Calculated properties

LDA run on FeRh3Al2 (space group P4/mmm), Ni substituting for Fe, 1 in 4 (remark: doubtful: it includes the strain energy of another functional's geometry) finished: substitution energy = -0.1 eV
HISS run on rhombohedral Ca3Ta3WN7Cl (space group No. 160), dopants on mutually distant sites finished: density of states within about 0.4 eV of the Fermi level = 0.173 states/eV per atom
rMS-RPBEl run on hexagonal TaIrRh (space group No. 194), (10-10) surface, film thickness 11.4 Å finished: density of states within about 0.2 eV of the Fermi level = 0.659 states/eV per atom
DD-r²SCANH run on orthorhombic Ac2Cd2AsPO2 (space group No. 74) finished: calculated band gap = 2.0 eV
r²SCAN run on rhombohedral KScSe2 (space group No. 160), (11-20) surface, film thickness 17.7 Å finished: calculated band gap = 1.8 eV
PBEsol run on cubic EuHg (space group No. 221), (110) surface, film thickness 5.4 Å finished: spin polarisation near the Fermi level = 41.49 %, largest spin moment on one atom = 6.920 μB
HSE06 run on MnAl, (100) film, approximately 8 Å thick, indexed in the ordered unit cell, with Ga on the outermost Al sites finished: calculated band gap = 0.0 eV
r²SCAN run on tetragonal Nb3Au2 (space group No. 139), point defect Co_Au, 10% Co-doped finished: lattice constant a = 3.381 Å, lattice constant c = 15.27 Å, mean distance from the doped site to its 14 nearest neighbours = 2.981 Å, change in volume per atom = -1.274 %